Computed values

Mg25SnSe27 (Cm) by r2SCAN+rVV10 => magnetic moment per atom 0.00 μ_B/atom
Mn10AlSi9N20 (I-4) by r2SCAN meta-GGA => G-modulus 98 GPa, tensile modulus 252 GPa
lanthanum disilicate (C2/m) by an estimate of Ce³⁺'s light (r2SCAN+U ΔSCF and a learned potential's force constants) => estimated ΔE_Stokes(Ce³⁺) 0.28 eV, estimated FWHM of each of the two Ce³⁺ emission bands at 300 K 227 meV
Zr2NF2 (P-3m1) by r2SCAN meta-GGA => magnetic moment per atom 0.00 μ_B/atom